First-principles data

loss of one F atom from adsorbed MoF4 to the Mo(321) surface, leaving MoF3* and F* by harmonic transition-state theory on rev-vdW-DF2 (remark: this method missed its lab check on barriers) => log₁₀ of the forward rate constant k_f (s⁻¹) at 200 °C 11.6, log₁₀ of the forward rate constant k_f (s⁻¹) at 300 °C 11.9, log₁₀ of the forward rate constant k_f (s⁻¹) at 400 °C 12.1, log10 of the site-normalized backward rate constant in s⁻¹ at unit coverages, 300 °C 5.5